PET-MAD-S 1.6 (machine-learned potential) gives Zr<sub>2</sub>AuGa<sub>3</sub> (R-3m, no. 166) (biaxially strained by +2.4% in the (11-20) plane) a cell volume per atom of 17.9 Å^3/atom.
r2SCAN meta-GGA gives TiMn<sub>2</sub>Pt (P4/mmm, no. 123) (↑↓↑↓ spin order) (remark: doubtful) an E − E(FM start) of 273.2 meV per Mn atom.
vdW-DF-C09 predicts that LiScTi<sub>2</sub>O<sub>6</sub> (R3, no. 146) has an electron effective mass of 1.63 m₀.
N12 predicts that AlBiO<sub>3</sub> (C2/m, no. 12) (lattice fixed to that of ScBiO<sub>3</sub>) has a hole effective mass (harmonic mean over directions) of 1.898 m₀.
DFT (PBEsol) gives Sr<sub>3</sub>HfTiMnO<sub>9</sub> (P3m1, no. 156) (lattice fixed to that of Ba<sub>3</sub>HfTiMnO<sub>9</sub>) a calculated energy band gap of 1.46 eV.
HSE06 hybrid DFT gives Y2CuZn4Ga3 (P-4m2) (+1% biaxial strain in the (100) plane) a density of electronic states g(E) within roughly 0.2 eV on either side of the Fermi level of 0.292 states/eV per atom, a strain-induced change in total energy of 1.903 meV/atom and a direction-averaged in-plane stress σ<sub>ip</sub> (positive for tension) of 1.584 GPa.
PET-OMAD-S (machine-learned potential) predicts that MgGeTe<sub>2</sub> (P4/mmm, no. 123) has a Voigt–Reuss–Hill shear modulus of 32.66 GPa, a Hill Young's modulus E<sub>H</sub> of 80.99 GPa, a second-order elastic constant C<sub>11</sub> of 92.02 GPa, a second-order elastic constant C<sub>12</sub> of 49.41 GPa, a second-order elastic constant C<sub>13</sub> of 14.36 GPa and a second-order elastic constant C<sub>33</sub> of 126.5 GPa.
HSE06 hybrid DFT predicts that BaZn<sub>2</sub>Si<sub>2</sub>O<sub>7</sub> (Cmcm, no. 63) ([100]–[001] shear strain: +1.5%) has a calculated minimum direct band gap of 5.417 eV and a median optical excitation energy of 13.42 eV.
LAK gives NbMo<sub>3</sub>CN<sub>3</sub> (P3m1, no. 156) (biaxially strained by +2.4% in the (0001) plane) a density of electronic states g(E) within roughly 0.2 eV on either side of the Fermi level of 0.327 states/eV per atom.
DFT (PBEsol) predicts that MgMnCu4Al2 (P4/mmm) (remark: not the ground state) has a total magnetic moment per atom of 0.00 μB per atom.
rev-vdW-DF2 gives Mo<sub>3</sub>VS<sub>8</sub> (P-6m2, no. 187) a cell volume per atom of 17.6 Å^3/atom.
HSE06 hybrid DFT gives MgZn<sub>3</sub>Hg<sub>2</sub>Te<sub>6</sub> (C2, no. 5) (biaxially strained by +0.8% in the (001) plane) a calculated energy band gap of 1.41 eV.
vdW-DF-C09 predicts that PdSn<sub>4</sub> (Ccce, no. 68) (+1% uniaxial deformation along [100]) (remark: doubtful) has a density of electronic states g(E) within roughly 0.2 eV on either side of the Fermi level of 0.419 states/eV per atom.
LDA+U gives Li<sub>8</sub>SnPbO<sub>8</sub> (Amm2, no. 38) a hole effective mass (harmonic mean over directions) of 1.527 m₀.
HSE12s predicts that Ta<sub>8</sub>Re (I4/mmm, no. 139) has a density of electronic states g(E) within roughly 0.2 eV on either side of the Fermi level of 0.839 states/eV per atom.
DFT (PBEsol) gives ZrV<sub>2</sub>Te<sub>4</sub> (Cm, no. 8) a highest spin magnetic moment among all atomic sites of 2.010 μB.